Simulation summary

| Compound | Case | Theory | Tensile surface stress averaged over directions [N/m] |
|---|---|---|---|
| rock salt yttrium phosphide | (111) face, top layer a half-occupied layer of P, then Y | DFT (r2SCAN) | -0.9 |